- wurtzite GaN [P63mc], Al on Ga's site next to Li on Ga's site, charge -1, spin 1/2, about C1 symmetry, nucleus: N with 4 Ga at 1.95 to 1.96 Å, 2.99 Å from the atom with the most spin, the higher in isotropic coupling's size of 2 such: hybrid DFT (HSE06) isotropic ¹⁴N hyperfine coupling a 4.24 MHz, axial ¹⁴N hyperfine coupling b (A∥ = a + 2b) 2.43 MHz, quadrupole coupling eQVzz/h of ¹⁴N 0.19 MHz, field-gradient asymmetry η 0.39, net spin on the atom (in its Voronoi cell) 0.042 electrons, net s spin on the atom (in its PAW sphere) 0.002 electrons